First-principles data

At the PET-MAD-S 1.6 (machine-learned potential) level, orthorhombic Hf3CN2(010) surface in #71 (6.9 Å thick) shows a surface energy per unit area of 1.71 J m⁻².
According to PET-OMat-S (machine-learned potential), the (010) surface of Ta2O5 in Cmmm (6.6 Å film) has a surface energy per unit area of 0.65 J m⁻².
At the SevenNet-l3i5 (machine-learned potential) level, the (11-20) surface of HgZnSeTe in P3m1 (6.5 Å film) shows a surface energy per unit area of 0.15 J m⁻².
According to PET-OMat-S (machine-learned potential), tetragonal LaNi2Ge2(100) surface in #139 (8.3 Å thick) has a surface energy per unit area of 1.14 J m⁻².
According to PBEsol, trigonal Ti2NbAl3(10-10) surface in #164 (7.8 Å thick) has a surface energy per unit area of 2.05 J m⁻².
According to PET-OMat-S (machine-learned potential), cubic ZnSb2(001) surface in #205 (16.4 Å thick) has a surface energy per unit area of 0.17 J m⁻².
At the PBE+D3(BJ) level, rhombohedral Li3Al2(0001) surface in #166 (9.4 Å thick) (remark: doubtful: it includes the strain energy of another functional's geometry) shows a surface energy per unit area of 2.14 J m⁻².
At the LAK level, rhombohedral PbSnS2(10-10) surface in #166 (8.3 Å thick) (remark: doubtful: it includes the strain energy of another functional's geometry) shows a surface energy per unit area of 0.25 J m⁻².
At the PBE level, monoclinic NbMo(100) surface in #10 (3.7 Å thick) (remark: doubtful: it includes the strain energy of another functional's geometry) shows a surface energy per unit area of 2.72 J m⁻².
According to PET-MAD-S 1.6 (machine-learned potential), tetragonal Ti2Ag(001) surface in #139 (6.0 Å thick) has a surface energy per unit area of 3.09 J m⁻².
According to r2SCAN, the (10-10) surface of VN in P63/mmc (7.1 Å film) (remark: doubtful: it includes the strain energy of another functional's geometry) has a surface energy per unit area of 2.33 J m⁻².
At the revPBE level, rock-salt PbTe(110) surface (6.8 Å thick) (remark: doubtful: it includes the strain energy of another functional's geometry) shows a surface energy per unit area of 0.35 J m⁻².